Calculated properties

DFT (LDA) gives SbTe5 in P2/m a V/N of 31.3 Å3/atom.

MACE-MPA-0+D3(BJ) (machine-learned potential) gives Al2S3 in C2/m (-1% (001) biaxial strain) a strain energy per atom of 1.749 meV/atom and an average in-plane stress (tensile positive) of -1.306 GPa.

hybrid DFT (HSE06) predicts that Sc2MoZn5 in I4mm has a calculated band gap E_g of 0.00 eV.

MACE-MPA-0 (machine-learned potential) gives BaCa3Ag4Sn4 in C2 a polycrystalline transverse sound velocity of 1.875 km/s and a Debye temperature (elastic) of 207.7 K.